DFT results

Q: What does GGA-PBEsol give for ordered Zr<sub>0.5</sub>Ti<sub>0.5</sub>N (space group #123) (at 3 GPa)?
A: The volume is 10.6 Å³ per atom.

Q: What does DFT-LDA give for cubic NaTaO3 (space group Pm-3m) (+3% biaxial strain in the (001) plane) (remark: doubtful)?
A: The lowest optical phonon at the zone centre (negative if imaginary) is -183.3 cm⁻¹.

Task: estimate the PBE+D3 result for ordered GaSe<sub>0.875</sub>S<sub>0.125</sub> (space group #156) (-3.6% biaxial strain in the (0001) plane).
Answer: mean electron mass 0.53 electron masses

Q: What does GGA-PBEsol give for B<sub>2</sub>Te<sub>5</sub> (space group #87)?
A: The elastic Debye temperature is 224.8 K.